Computed values

optB88-vdW//rev-vdW-DF2 predicts that Al(CH3CH(CH2)CH3)Cl2* -> AlCl2* + CH3CH(CH2)CH3* on D023-ZrAl3(110), Al terminated (remark: this method puts whole depositions too far uphill) has a reaction energy (each species adsorbed separately) of 0.34 eV.
RPBE predicts that the Ti_Ni substitutional defect at the Σ11 (113) symmetric [1-10]-tilt grain boundary in fluorite NiSi2 (Γ = 1/0.72 atoms/nm²) (remark: not checked against measurements; the cut leaves faces that lie above the crystal's plain ones) has a Rice-Wang change in the work of separation per solute atom (negative if embrittling) (solute left where the cleavage finds it) of 0.16 eV.
RPBE on rescaled r2SCAN geometries gives a free-standing (0001) slab, 1.08 nm thick, of Os [P6_3/mmc] (5 layers of atoms, upper face decorated with ordered nitrogen adatoms at an areal density of 7.7 nm⁻²) (remark: this method missed its lab check on elements' work functions) a work function (mean of the top and bottom faces) of 5.46 eV.
ωB97M-V//r2SCAN+rVV10 predicts that the reaction O-H* + Si2Cl6 → O-Si(SiCl3)Cl2* + HCl (first ligand exchange; SiCl3 = trichlorosilyl) on GaN(0001), with OH on three in four of the top Ga atoms and H2O on the rest (1.05 nm² cell) (remark: not checked against measurements; a more strongly bound state lies off this path; other bonds change too; the polar slab has an unscreened field) has an adsorption energy before reaction (negative if bound) of -0.50 eV.
ωB97M-V/SMD//B3LYP-D4 predicts that the second intermediate in the aqueous cleavage of the Si-Ge bond of Si(OH)3-Ge(SiH3)3 (a cluster model of SiGe) by OH⁻ (3 further explicit waters, etchant at 1 mol/L, associative path; at this point: with the bond broken and a new group on the center) has an intrinsic atomic orbital charge on the central Si of 1.94 e and an intrinsic atomic orbital charge on the leaving Ge of -0.61 e.
r2SCAN+rVV10 predicts that the reaction Si-O + HF → Si-F + H-O of one molecule with one Si-O bond in glassy Na2Si2O5 (a single typical 1.64 Å bond between the attacked Si (bound to 4 O) and the leaving O (bound to 2 Si, bond angle 130°)) (remark: a learned potential made the glass; the highest of 2 saddles) has a calculated gap of the cell at Γ (at the transition state) of 3.99 eV.
r2SCAN gives Pt substituted at the W position in non-crystalline Ru46W28N26 (averaged over the different sites) (remark: not checked against measurements; a learned potential made the glass; only 2 sites gave a value) a substitution energy (against bulk Pt and bulk W) of 1.28 eV.
r2SCAN+rVV10 gives layered hexagonal (held flat) Al0.75Sc0.25N with As on 8.33% of the anion sites (stress-free, one quasi-random Al36Sc12N44As4 cell) an effective coordination number of As of 4.6 and a mean bond length of As of 2.394 Å.
G0W0@ωB97X-D3(BJ)//ωB97X-D3(BJ) gives gaseous Ni(NMe2)2 (name: bis(dimethylamido)nickel) (remark: not checked against measurements; a ground state's spin is unsure) a binding energy of occupied level 13 (counted from the highest, with levels of like energy grouped) of 12.2 eV, a binding energy of occupied level 14 (counted from the highest, with levels of like energy grouped) of 12.9 eV, a binding energy of occupied level 15 (counted from the highest, with levels of like energy grouped) of 12.9 eV, a binding energy of occupied level 16 (counted from the highest, with levels of like energy grouped) of 12.9 eV, a binding energy of occupied level 17 (counted from the highest, with levels of like energy grouped) of 13.2 eV and a binding energy of occupied level 18 (counted from the highest, with levels of like energy grouped) of 13.5 eV.
CCSD(T)//ωB97X-D3(BJ) gives the gas-phase dissociation HNsBu2 → CH3CH2CHNHCH(CH3)CH2CH3 + CH3 (parent molecule: di-sec-butylamine) (remark: not checked against measurements) a bond dissociation energy at 0 K of 3.44 eV.
HSE06 on r2SCAN geometries predicts that an O atom (neighbours Ga at 1.82 Å (which has 4 O), Zn at 1.90 Å (4 O), In at 2.18 Å (5 O); 3.05 Å from the defect) at an O vacancy (charge 0; the missing O was bonded to 2 Ga and 1 Zn; nearest metals Ga at 1.7 Å, Ga at 1.7 Å, Zn at 2.8 Å, Ga at 3.2 Å and Ga at 3.3 Å) in amorphous 1:3:2 indium-gallium-zinc oxide (remark: such values missed their lab check; a learned potential made the glass) has a quadrupole coupling C_Q of ¹⁷O of 5.25 MHz and a field-gradient asymmetry η of 0.66.
HSE06 predicts that an O vacancy with added H and F near the interface of Al2O3 on GaN(0001) (GaN(0001)/a-Al2O3, Ga face, interface 1, distance 0.8 Å into a-Al2O3) (remark: one site in one model; one charge is only metastable; this method missed its lab check) has a transition level above valence band of GaN (+2/+1) of 3.31 eV.
PBEsol on r2SCAN geometries predicts that an extra Ga atom in amorphous Mo2C (relaxed from the largest voids, mean over sites) (remark: not checked against measurements; a learned potential made the glass) has a solution energy (against bulk Ga) of 1.06 eV.
r2SCAN on r2SCAN+rVV10 geometries gives the reaction Si-O + H2S → Si-SH + H-O of one molecule with one Si-O bond in Si40O40N18C10H14 model of amorphous SiOCN with 11 at.% hydrogen (mean from a sample of 3 typical bonds) (remark: barely checked against measurements; the glass is a bond-switching model; probably about 0.2 eV too low, to judge by coupled cluster on molecules; at some sites the attacked bond doesn't fully break) a transition-state energy (relative to the free gas and the empty glass) of 2.89 eV and an activation barrier (from the molecule's lowest state beside the bond) of 2.53 eV.
RPBE predicts that diffusion of the Si vacancy along the coincidence interface of Si-terminated NiSi2(111) with O-terminated α-quartz SiO2(0001) (domain-matched at 7:4 surface unit cells, 19.1° twist, SiO2 carrying strains of 2.4% and 2.4%) (remark: the same calculation in r2SCAN missed its lab check; an idealized interface) has a segregation energy from the same defect in bulk NiSi2 (negative if bound) of -0.14 eV.
LDA predicts that a bilayer of GaSe-type GaInS2 (S-Ga-In-S from the bottom) on PtSe2 in AbC BaaB stacking (sites lettered from the bottom, anions in capitals, strained to a common lattice) (remark: not checked against measurements) has an energy relative to AbC AccA stacking of -1.24 meV per unit cell, an interlayer spacing between the facing atomic planes of 2.861 Å, an electrostatic potential step (vacuum above minus below) of -331.4 mV, an interlayer shear mode of rigid layers of 17.6 cm-1 and an interlayer breathing mode of rigid layers of 28.3 cm-1.